At the B3LYP-D4/C-PCM level, the intermediate in the aqueous oxidation of the Si-H bond of Si(SiH3)3-H (a cluster model of silicon) by HO2⁻ (2 further explicit waters, etchant at 1 mol/L, multistep oxidation; at this point: adduct) shows a Si-H bond distance (bond to the leaving group) of 1.600 Å, a silicon–oxygen distance in the new bond of 1.897 Å and an angle between the newly bound group and the leaving group at the reaction center of 174 deg.